Computed values

Q: What does r²SCAN + a Boltzmann size-effect model give for ScCu2 (I4/mmm) ((110) top surface, current along [1-10], single crystal with fully diffuse surfaces) (remark: not checked against measurements; its bulk resistivity comes from a calculation that missed its lab check)?
A: The resistivity at 295 K for a film thickness of 5 nm is 30.0 uOhm cm, the resistivity at 295 K for a film thickness of 10 nm is 21.1 uOhm cm and the resistivity at 295 K for a film thickness of 20 nm is 16.2 uOhm cm.